Calculated properties

DFT-r2SCAN run on Ti3Rh(001) surface [#63], 13.1 Å film finished: mean NN distance = 2.605 Å, slab thickness d between the centres of the outermost atoms = 10.89 Å, smallest interatomic separation = 2.494 Å
DFT-r2SCAN run on Ti2CuAl4(11-20) surface [#160], 5.6 Å film finished: mean NN distance = 2.634 Å, slab thickness d between the centres of the outermost atoms = 4.188 Å, smallest interatomic separation = 2.475 Å
DFT-r2SCAN run on Pt2PdCu3(110) surface [#123], 3.9 Å film finished: mean NN distance = 2.560 Å, slab thickness d between the centres of the outermost atoms = 2.286 Å, smallest interatomic separation = 2.549 Å
DFT-HSE06 run on MgAg2SiSSe3(010) surface [#8], 8.1 Å film finished: mean NN distance = 2.346 Å, slab thickness d between the centres of the outermost atoms = 8.169 Å, smallest interatomic separation = 2.205 Å
DFT-PBEsol run on AuAg4In, (100) slab, about 13 Å thick (on the ordered crystal's own axes), with Ni for the outermost Ag finished: mean NN distance = 2.649 Å, height difference Δz between the highest and lowest atoms = 10.17 Å, nearest-neighbor distance between a substituted site and the rest of the film = 2.532 Å
DFT-r2SCAN run on platinum (Pt) [#139], (110) surface plane, 16.6 Å film finished: mean NN distance = 2.714 Å, slab thickness d between the centres of the outermost atoms = 14.29 Å, smallest interatomic separation = 2.714 Å
DFT-r2SCAN run on Sn2HgS3 [I4/mmm], (100) surface, 5.9 Å film finished: mean NN distance = 2.710 Å, slab thickness d between the centres of the outermost atoms = 3.985 Å, smallest interatomic separation = 2.661 Å
DFT-HSE06 run on Cd2HgZn2Se5(11-20) surface [#160], 8.3 Å film finished: mean NN distance = 2.512 Å, slab thickness d between the centres of the outermost atoms = 7.115 Å, smallest interatomic separation = 2.397 Å